r²SCAN+rVV10 and r²SCAN predicts that 6H-CdI2 (space group P3m1) has a polaron effective mass mp* (holes) of 2.1 mₑ.
DFT (r2SCAN) gives Au-197 Moessbauer spectrometry of Au2Al2Sn (space group P6_3/mmc) an Au quadrupole splitting of -0.14 mm/s, a Vzz(Au) of -1.30 ×10²¹ V/m² and an asymmetry parameter of the electric field gradient at Au of 0.00.
r²SCAN+rVV10 predicts that YAuBi2 (space group I4/mmm) has a Vzz(Au) of -4.25 ×10²¹ V/m², an asymmetry parameter of the electric field gradient at Au of 0.00, an abs(CQ) for Au of 56.2 MHz and a highest-frequency Au NQR line of 28.1 MHz.
r²SCAN+rVV10 gives Ba2CaIr (space group Immm) an asymmetry parameter of the electric field gradient at Ba of 0.01.